Q: What does LAK on r²SCAN geometries give for an O atom (bonded to 3 In and 1 Ga; 3.39 Å from the defect) at interstitial H (charge -1; as a hydroxyl; nearest metals In at 2.6 Å, In at 2.7 Å, In at 2.9 Å, Ga at 3.1 Å and In at 3.3 Å) in InGaZnO4 in a low-density amorphous state at 5.53 g/cm³ (remark: such values missed their lab check; a learned potential made the glass; metals trap two of the electrons, and in HSE06 such forms are almost never as stable as charge +1)?
A: The ¹⁷O NMR quadrupolar coupling parameter C_Q is 3.04 MHz.